Formula	Symmetry	Theory	Result
CdPuO4	Cmmm, #65	r²SCAN	effective mass of electrons along the crystallographic c axis 1.2 m₀
C12H16O5	P-1, #2	r²SCAN+rVV10	conduction-band effective mass at 3° to the b direction 1.4 m₀; conduction-band effective mass at 18° from the normal to the (001) plane 6.1 m₀; electron effective mass along a direction 22° from [100] 15 m₀
C24H26N4O14Zn	P-1, #2	r²SCAN+rVV10	[110]-direction electron mass 7.1 m₀
Rb2Cd2InCl7	I4/mmm, #139	r²SCAN+rVV10	electron effective mass in the ab plane 0.36 m₀; effective mass of electrons along the crystallographic c axis 1.9 m₀
Na2NpF8	I4/mmm, #139	r²SCAN	electron effective mass in the ab plane 50 m₀; effective mass of electrons along the crystallographic c axis 22 m₀
ordered GaAl2O5	Pnnm, #58	r²SCAN	electron effective mass along b 1.1 m₀; effective mass of electrons along the crystallographic c axis 1.5 m₀; effective electron mass in the a direction 2.1 m₀
Eu(SeO3)Br	Pnma, #62	r²SCAN	effective electron mass in the a direction 48 m₀
K2Al(SO4)F3	Pbcn, #60	r²SCAN	effective mass of electrons along the crystallographic c axis 0.53 m₀; electron effective mass along b 0.56 m₀; effective electron mass in the a direction 0.56 m₀
Na2LiCuF6	P21/c, #14	r²SCAN	electron effective mass along a direction 4° from [100] 18 m₀; conduction-band effective mass at 4° from the normal to the (001) plane 25 m₀
Rb3Np3SnS8	R-3m, #166	r²SCAN+rVV10	electron effective mass in the ab plane 0.59 m₀
LiHoO2	P21/c, #14	r²SCAN	electron effective mass along an axis tilted 8 degrees from [10−1] 0.38 m₀; electron effective mass along b 0.52 m₀; electron effective mass along an axis tilted 9 degrees from [101] 0.54 m₀
Y3BeCrS7	P63, #173	r²SCAN	electron effective mass in the ab plane 9.7 m₀; effective mass of electrons along the crystallographic c axis 1.4 m₀